Calculated properties

MgI₂(0001) [P3̄m1]/YVO₄(100) [I4₁/amd]
functional: r2SCAN+rVV10
separation work: 0.24 J/m2
shortest interfacial contact distance: 3.28 Å
interfacial dipole: -0.06 eV

amorphous SiO₂ with an Al₃Mg overlayer
functional: r2SCAN
remark: a learned potential made the glass
EWF: 3.465 eV
electrode work function (WF) after interface cleavage: 3.654 eV
unrelaxed W_ad: 1.239 J/m2

LaP(100) [Fm3̄m]/CdSe(101̄0) [P6₃mc]
functional: r2SCAN+rVV10
separation work: 0.73 J/m2
shortest interfacial contact distance: 2.60 Å
interfacial dipole: -1.33 eV

B₆P(101̄1) [R3̄m] contacted by YSb(100) [Fm3̄m]
functional: r2SCAN+rVV10 with HSE06 band edges
remark: this method failed a lab check: a barrier's change between two metals on one substrate
Schottky barrier height for electrons: 1.03 eV
Schottky barrier height for holes: 2.17 eV

In₀.₁₂₅Al₀.₁₈₇₅Ga₀.₆₈₇₅As₀.₁₈₇₅Sb₀.₈₁₂₅–GaSb heterointerface on a (001) GaSb substrate
functional: HSE06+SOC
band offset CBM(GaSb) − CBM(In₀.₁₂₅Al₀.₁₈₇₅Ga₀.₆₈₇₅As₀.₁₈₇₅Sb₀.₈₁₂₅): 0.109 eV
band offset VBM(In₀.₁₂₅Al₀.₁₈₇₅Ga₀.₆₈₇₅As₀.₁₈₇₅Sb₀.₈₁₂₅) − VBM(GaSb): -0.144 eV
calculated band gap E_g of In₀.₁₂₅Al₀.₁₈₇₅Ga₀.₆₈₇₅As₀.₁₈₇₅Sb₀.₈₁₂₅: 0.625 eV
calculated band gap E_g of GaSb: 0.589 eV

Fd-3m ScNi2(100) on 4H SiC(10-10)
functional: r2SCAN+rVV10 with HSE06 band edges
remark: this method failed a lab check: a barrier's change between two metals on one substrate
Schottky barrier height for electrons: 1.36 eV
Schottky barrier height for holes: 1.78 eV

AuSn₄(001) [Ccce]/TbPO₄(110) [I4₁/amd]
functional: r2SCAN+rVV10
shortest interfacial contact distance: 2.41 Å
interfacial dipole: 0.33 eV

amorphous Al₂O₃ with a crystalline V₃YN₄ overlayer, with 7 interfacial O atoms per nm²
functional: r2SCAN with HSE06 band edges
remark: a learned potential made the glass; doubtful
Schottky barrier height for holes: 2.974 eV